Formula, Symmetry, Case, Method, Remark, Result
"I⁻ formation from gaseous BClI by electron-induced ion-pair dissociation, leaving BCl⁺", -, -, r2SCAN-D4//ωB97X-D3(BJ), not checked against measurements, 0 K thermochemical threshold energy 8.87 eV
polar orthorhombic (Pca21) Hf0.5Zr0.5O2 with Ca on 3.12% of the cation sites and compensating vacancies on 1.56% of the O sites, -, "(001) film at -2% biaxial strain, one quasi-random Zr16Hf15CaO63 cell, uniform polarization reversal with the polar and spacer layers swapping roles", DFT-LDA, not checked against measurements, "polarization switching barrier 52.1 meV per formula unit; reaction energy of polarization switching, E_final − E_initial, without dopant rearrangement 25.1 meV per formula unit; switched charge density along c divided by two (Ps) 56.5 μC cm⁻²"
Zr₅Pd₉P₇, Amm2, "at the r2SCAN equilibrium geometry, lattice constants ordered a < c < b", HSE06 + Boltzmann transport with a constant mean free path, not checked against measurements, "transverse ordinary magnetoresistance Δρ/ρ0 (three-axis mean, B × mean free path = 100 T·nm) 2.6 %; transverse ordinary magnetoresistance Δρ/ρ0 (three-axis mean, B × mean free path = 1000 T·nm) 70 %; relative resistivity change from orbital motion in a longitudinal magnetic field, averaged over three axes at Bℓ = 100 T nm 1.1 %; relative resistivity change from orbital motion in a longitudinal magnetic field, averaged over three axes at Bℓ = 1000 T nm 21 %"
GaAs (gallium arsenide), F4̄3m, "As_Ga at the (111) extrinsic stacking fault, net charge 0, measured from its energy on the bulk site", PBEsol on rescaled r2SCAN geometries (VASP), not checked against measurements, "E_site (cubic stacking, 1.2 Å from the fault midplane toward the anion face) -0.111 eV; site energy ΔE in a hexagonal (h) stacking environment, 2.0 Å from the centre of the planar defect towards the cation-terminated face -0.062 eV; site energy at 5.3 Å from the fault center toward the cation face (cubic stacking) -0.111 eV"
CpH adsorbed on Ru/Si-terminated CsCl-type RuSi(110), -, -, optB88-vdW//rev-vdW-DF2, the same calculation in rev-vdW-DF2 missed its lab check on binding energies, adsorption free energy in the harmonic approximation at 200 °C and 10 Pa 0.12 eV; adsorption free energy in the harmonic approximation at 300 °C and 10 Pa 0.41 eV; adsorption free energy in the harmonic approximation at 400 °C and 10 Pa 0.68 eV
amorphous InGaO_x (In/Ga = 2/1), -, "In atom (bonded to 6 O at 2.06 to 2.37 Å), sample 1, generated by quenching, no defect introduced", r2SCAN with semicore states, "such values missed their lab check, which had only other elements; a learned potential made the glass", ¹¹⁵In quadrupolar coupling constant C_Q -264 MHz
"Pca2_1 ZrO₂:(Gd,Ge) with 12.5% Gd and 6.25% Ge on the cation sublattice and 3.12% charge-compensating V_O on the O sublattice", -, "at zero stress, single quasirandom Zr₂₆Gd₄Ge₂O₆₂ supercell without domain walls, tensor axes: 1 long axis, 3 along P (P = 0 in fluorite)", r2SCAN+rVV10, not checked against measurements; the polar phase is strongly distorted, e31 1.17 C/m2; e32 -0.57 C/m2; e15 0.11 C/m2; e24 0.73 C/m2
MoP (molybdenum phosphide), P6̄m2, "freestanding 1.68 nm thick membrane with (101̄0) surface orientation, made, [12̄10] transport at 300 K, 12 atomic planes, top and bottom surfaces differ, upper one terminated by P", PBEsol on rescaled r2SCAN geometries, not checked against measurements, ballistic conductance per unit width G/W 11.4 G₀/nm; area-normalized ballistic conductance 0.528 ×10¹⁵ S/m²; area-normalized ballistic conductance relative to bulk 0.840; fraction of bulk conductivity at the same constant scattering time 0.601